compound & symmetry & case & functional & remark & result & measured \\
\hline
Al3BP3Sb & Amm2 & Te substituting for Sb, 1 in 4 & DFT (LDA) & - & theoretical widest gap in the density of states around E$_{F}$ 0.639 eV; theoretical E$_{LUMO}$ − E$_{HOMO}$ 0.000 eV & - \\
HfZr3O8 & I-42m & neutral Li interstitial, 24-atom cell & DD-r2SCANH & doubtful: a hybrid seldom loses a moment, so this one has probably kept a false state from its start & theoretical widest gap in the density of states around E$_{F}$ 5.168 eV; theoretical E$_{LUMO}$ − E$_{HOMO}$ 0.000 eV; net spin magnetic moment per cell 0.000 μB; highest spin magnetic moment among all atomic sites 0.000 μB & - \\
SO$_{3}$ & P2$_{1}$/c & Si dopant on a S site (SiS), 1 in 8 & DD-PBE0 & doubtful & theoretical widest gap in the density of states around E$_{F}$ 6.249 eV & - \\
pyrochlore In$_{2}$Ge$_{2}$O$_{7}$ & - & Sc dopant on an In site (ScIn), 1 in 8 & r2SCAN+D3(BJ) & - & theoretical widest gap in the density of states around E$_{F}$ 2.384 eV; theoretical E$_{LUMO}$ − E$_{HOMO}$ 2.384 eV & undoped In2Ge2O7 (C2/m): band gap = 4.43 eV \\
Al$_{2}$O$_{3}$ & Pm & N dopant on an O site (NO) (site 8 of 9), 1 in 18 & DSH & doubtful & theoretical widest gap in the density of states around E$_{F}$ 6.181 eV & undoped Al2O3 (phase not stated): band gap = 8.86 eV (perpendicular) \\
ordered RbSr$_{0.5}$Ca$_{0.5}$As & P$\bar{4}$m2 & neutral missing Ca atom (VCa), 24-atom cell & r2SCAN+rVV10 & - & theoretical widest gap in the density of states around E$_{F}$ 1.171 eV; theoretical E$_{LUMO}$ − E$_{HOMO}$ 0.000 eV & - \\
Ga$_{6}$P$_{4}$AsSb & Pm & neutral Sb antisite on the P site (SbP) (site 1 of 4), 24-atom cell & DD-RSH-CAM & - & theoretical widest gap in the density of states around E$_{F}$ 1.020 eV; theoretical E$_{LUMO}$ − E$_{HOMO}$ 1.020 eV & - \\
AgCuAl$_{2}$Te$_{4}$ & I$\bar{4}$2m & Ge dopant on an Al site (GeAl), 1 in 8 & hybrid DFT (HSE06) & - & theoretical widest gap in the density of states around E$_{F}$ 0.218 eV; theoretical E$_{LUMO}$ − E$_{HOMO}$ 0.000 eV & - \\
ordered Na$_{0.5}$Li$_{0.5}$SnBr$_{3}$ & R3 & - & RS-DDH & - & theoretical widest gap in the density of states around E$_{F}$ 4.354 eV; theoretical E$_{LUMO}$ − E$_{HOMO}$ 4.354 eV & - \\
Cu$_{2}$HgSiSe$_{2}$Te$_{2}$ & C2 & - & hybrid DFT (HSE06) & - & theoretical widest gap in the density of states around E$_{F}$ 0.863 eV; theoretical E$_{LUMO}$ − E$_{HOMO}$ 0.863 eV & - \\
Hf$_{3}$GeO$_{8}$ & I$\bar{4}$2m & Ga dopant on a Ge site (GaGe), 1 in 4 & AM05 & - & theoretical widest gap in the density of states around E$_{F}$ 4.607 eV; theoretical E$_{LUMO}$ − E$_{HOMO}$ 0.000 eV & - \\
KCNSe & P21/c & Na substituting for K, 1 in 8 & hybrid DFT (HSE06) & - & theoretical widest gap in the density of states around E$_{F}$ 4.655 eV; theoretical E$_{LUMO}$ − E$_{HOMO}$ 4.655 eV & - \\
Ag$_{2}$HgGeS$_{4}$ & I$\bar{4}$2m & O dopant on a S site (OS), 1 in 16 & RS-DDH+SOC & - & theoretical widest gap in the density of states around E$_{F}$ 1.075 eV; theoretical E$_{LUMO}$ − E$_{HOMO}$ 1.075 eV & - \\
InGa2AlAs4 & Pmm2 & Sn substituting for In, 1 in 4 & GAM & - & theoretical widest gap in the density of states around E$_{F}$ 0.418 eV; theoretical E$_{LUMO}$ − E$_{HOMO}$ 0.000 eV & - \\
In$_{5}$GaP$_{5}$As & Pmm2 & neutral missing P atom (VP) (site 3 of 5), 24-atom cell & hybrid DFT (HSE06) & - & theoretical widest gap in the density of states around E$_{F}$ 0.477 eV; theoretical E$_{LUMO}$ − E$_{HOMO}$ 0.000 eV & - \\
RbLiZnSe$_{2}$ & I$\bar{4}$m2 & - & r2SCAN+D4 & - & theoretical widest gap in the density of states around E$_{F}$ 2.506 eV; theoretical E$_{LUMO}$ − E$_{HOMO}$ 2.506 eV & - \\
LiLa$_{2}$AuO$_{2}$Se$_{2}$ & P$\bar{4}$m2 & neutral Se antisite on the Au site (SeAu), 32-atom cell & DFT-PBEsol & doubtful: this method may have relaxed the cell to another structure than the given one & theoretical widest gap in the density of states around E$_{F}$ 1.041 eV; theoretical E$_{LUMO}$ − E$_{HOMO}$ 0.105 eV & - \\
La$_{3}$BiO$_{6}$ & R$\bar{3}$ & S dopant on an O site (SO) (site 2 of 2), 1 in 24 & DD-r2SCANH & - & theoretical widest gap in the density of states around E$_{F}$ 4.708 eV; theoretical E$_{LUMO}$ − E$_{HOMO}$ 4.708 eV & - \\
Zn3AsBr2I & Pm & - & HSEsol & - & theoretical widest gap in the density of states around E$_{F}$ 2.262 eV; theoretical E$_{LUMO}$ − E$_{HOMO}$ 2.262 eV & - \\
GeAs$_{2}$Te$_{4}$ & R$\bar{3}$m & - & TPSS & - & theoretical widest gap in the density of states around E$_{F}$ 0.260 eV; theoretical E$_{LUMO}$ − E$_{HOMO}$ 0.260 eV & - \\
RbMgBiCl$_{6}$ & P312 & neutral missing Cl atom (VCl), 27-atom cell & M08-SO & doubtful & theoretical widest gap in the density of states around E$_{F}$ 3.888 eV & - \\
BeCdSe$_{2}$ & I$\bar{4}$2d & Mg dopant on a Be site (MgBe), 1 in 8 & evGW@r2SCAN & - & theoretical widest gap in the density of states around E$_{F}$ 2.913 eV; theoretical E$_{LUMO}$ − E$_{HOMO}$ 2.913 eV & - \\
sigma-Ni$_{2}$P$_{2}$O$_{7}$ & P2$_{1}$/c & - & sX-LDA & not the ground state & theoretical widest gap in the density of states around E$_{F}$ 6.664 eV; theoretical E$_{LUMO}$ − E$_{HOMO}$ 6.664 eV; highest spin magnetic moment among all atomic sites 1.842 μB & - \\
BiRhBr$_{6}$ & - & neutral missing Rh atom (VRh) in a sheet, 32-atom cell & HSE03 & - & theoretical widest gap in the density of states around E$_{F}$ 2.012 eV; net spin magnetic moment per cell 3 μB; highest spin magnetic moment among all atomic sites 0.139 μB & - \\